Calculated properties

HSE06 gives the Ti-Cu-Al compound TiCu2Al3 (Pm) a volume of 14 Å³/atom.

HSE06 gives CoNiRu4 (P4/mmm) a lowest optical-branch frequency at the BZ center (negative for an imaginary mode) of 98.41 1/cm.

r²SCAN+D3(BJ) gives Rb2WO2F4 (C2/m) a calculated band gap of 2.9 eV.

PET-OMAD-S (machine-learned potential) predicts that Cu2HgSiSe4 (I-42m) has a G_Hill of 22.93 GPa, a Young's modulus (Voigt–Reuss–Hill average) of 61.73 GPa, an elastic modulus C11 of 87.83 GPa, an elastic modulus C12 of 59.80 GPa, an elastic modulus C13 of 57.78 GPa and an elastic modulus C33 of 77.59 GPa.